Calculated properties

- Li2Ce4N4Se3 (R3m, rhombohedral): HSE06 calculated minimum vertical gap between the valence and conduction bands 1.99 eV
- AgCuZnCl4 (I-4, tetragonal): HSE06 calculated minimum vertical gap between the valence and conduction bands 3.05 eV
- TiGeO4 (Pnc2, orthorhombic): HSE06 calculated minimum vertical gap between the valence and conduction bands 4.43 eV
- BaZnOS (Cmcm, orthorhombic): HSE06 calculated minimum vertical gap between the valence and conduction bands 3.69 eV